At the RPBE level, HBr on clean Mo(110) (molecular adsorption, coverage 0.89 nm⁻²) (remark: at best metastable, as a reacted form is lower in r2SCAN+rVV10) shows a shortest bond from adsorbate Br to surface Mo of 2.84 Å.